{"compound": "In₂PbBi₂", "space_group": "C2/m", "method": "PET-OMat-S (machine-learned potential)", "ΔEf [eV atom⁻¹]": 0.0}
{"compound": "Ta₄ZrNb", "space_group": "P2/m", "method": "optB88-vdW", "electronic density of states near the Fermi level (within about 0.4 eV) [states/eV per atom]": 1.400}